Calculated properties

When monoclinic In3Al2GaN6 [Cm] is calculated with DFT-PBE (remark: doubtful: it includes the strain energy of another functional's geometry), the alloy formation enthalpy from the R3m parent compounds InGaN2 and InAlN2 is -0.894 meV atom⁻¹.